Simulation summary

DFT-PBE gives MgTl$_{3}$ (space group P6$_{3}$/mmc, No. 194) (uniaxially strained by +3% along [11$\bar{2}$0], zero transverse strain) (remark: doubtful: the cell isn't fully relaxed) a density of states within about 0.2 eV of the Fermi energy of 0.483 states/eV per atom, a strain energy per atom of 3.035 meV atom⁻¹ and a σ (uniaxial, tension positive) of 0.969 GPa.

DFT-PBEsol predicts that InYN$_{2}$ (space group P4/mmm, No. 123) (3 GPa) has an average volume per atom of 13.3 A^3/atom.